CsNiO$_{2}$ [C2/m] by r2SCAN+U -> formation energy -1.23 eV/atom
ScTiCu$_{4}$Sn$_{2}$ [P4/mmm] by DFT-r2SCAN -> formation energy -0.20 eV/atom
Sr$_{5}$Ca$_{5}$Mg$_{2}$ [C2/m] by DFT-r2SCAN -> formation energy 0.03 eV/atom
ThU$_{8}$O$_{18}$ [P$\bar{1}$] by r2SCAN+U -> formation energy -3.75 eV/atom
C$_{12}$H$_{8}$N$_{6}$O$_{2}$S$_{2}$ [P$\bar{1}$] by r2SCAN+rVV10 -> formation energy 0.03 eV/atom
Mg14ZnBi [Amm2] by DFT-r2SCAN -> formation energy 0.00 eV/atom
Li$_{5}$CuF$_{8}$ [R$\bar{3}$m] by DFT-r2SCAN -> formation energy -2.76 eV/atom
Nb$_{6}$NiSn$_{2}$ [P$\bar{6}$2m] by DFT-r2SCAN -> formation energy -0.13 eV/atom